r2SCAN+U run on O1-NiO2 (P-3m1) finished: magnetic moment = 0.00 μ_B/atom
PBE run on SrMnSb₂ (Pnma, #62) finished: magnetic moment = 0.00 μ_B/atom
r2SCAN run on B20 rhenium monosilicide finished: magnetic moment = 0.00 μ_B/atom
r2SCAN run on Ti₂ZnB₂ (P-6m2, #187) finished: magnetic moment = 0.00 μ_B/atom
r2SCAN run on MnAs₂O₆ (P-31m, #162) finished: magnetic moment = 0.00 μ_B/atom
r2SCAN+rVV10 run on Ba2GaO3Cl (P4/nmm) finished: magnetic moment = 0.00 μ_B/atom
HSE06 run on FeOsCl8 (Immm) finished: magnetic moment = 0.00 μ_B/atom
r2SCAN run on CsAuS₂ (P2/c, #13) finished: magnetic moment = 0.00 μ_B/atom
HSE06 run on Cs2SnBi2 (P42/mcm) finished: magnetic moment = 0.00 μ_B/atom
r2SCAN+U run on MnVO₃F₃ (R3, #146) finished: magnetic moment = 0.38 μ_B/atom
r2SCAN run on erbium chloride (ErCl₃) (Pnma, #62) (remark: 4f moments left out) finished: magnetic moment = 0.00 μ_B/atom
r2SCAN run on CsKFe₂O₄ (P222₁, #17) finished: magnetic moment = 0.00 μ_B/atom
PBE run on Hf₂TaCo₂Si₃ (Cmcm, #63) finished: magnetic moment = 0.00 μ_B/atom
r2SCAN+U run on MnFe₂O₃(OH)₃ (Pmn2₁, #31) finished: magnetic moment = 0.00 μ_B/atom
r2SCAN run on LiAcTl₂ (Fm-3m, #225) finished: magnetic moment = 0.00 μ_B/atom
r2SCAN+U run on Sr₂MnAlO₅ (Pnma, #62) finished: magnetic moment = 0.00 μ_B/atom
r2SCAN run on V₂TeI₂ (P6₃/mmc, #194) finished: magnetic moment = 0.00 μ_B/atom
r2SCAN run on La₂Co₃O₉ (P-3m1, #164) finished: magnetic moment = 0.52 μ_B/atom
r2SCAN+U run on Tl2GeMoF6 (Fm-3m) finished: magnetic moment = 0.00 μ_B/atom
r2SCAN run on KSrGa₂Sn₂ (P6₃/mmc, #194) finished: magnetic moment = 0.00 μ_B/atom
PBEsol run on lanthanum oxide (La₂O₃) (Pnma, #62) finished: magnetic moment = 0.00 μ_B/atom
r2SCAN run on Cr3C2 (Pnma) finished: magnetic moment = 0.00 μ_B/atom
r2SCAN run on CsSr₂ReO₆ (P2₁/m, #11) finished: magnetic moment = 0.00 μ_B/atom
r2SCAN run on Tl₅Zn₂F₁₃ (Cmmm, #65) finished: magnetic moment = 0.00 μ_B/atom